When Sc2OsRh [Fm-3m] is calculated with DFT-r2SCAN, the mass density is 9.67 g/cm3, the decomposition energy ΔEd (compound minus competing phases) is 22 meV atom⁻¹, the E_coh is 6.15 eV/atom and the density of states at the Fermi level is 0.48 per eV per atom.
When FeCo6 [R-3] is calculated with DFT-r2SCAN, the mass density is 8.88 g/cm3, the decomposition energy ΔEd (compound minus competing phases) is 59 meV atom⁻¹, the E_coh is 4.72 eV/atom and the density of states at the Fermi level is 0.73 per eV per atom.
We ran DFT-r2SCAN on B2GdIr3 [P6/mmm, no. 191] and found that its mass density is 15.55 g/cm3, its decomposition energy ΔEd (compound minus competing phases) is 15 meV atom⁻¹, its E_coh is 7.00 eV/atom and its density of states at the Fermi level is 0.36 per eV per atom.
When Co2Fe2Ge [R-3m, no. 166] is calculated with DFT-r2SCAN, the mass density is 8.63 g/cm3, the decomposition energy ΔEd (compound minus competing phases) is 55 meV atom⁻¹, the E_coh is 4.65 eV/atom and the density of states at the Fermi level is 0.44 per eV per atom.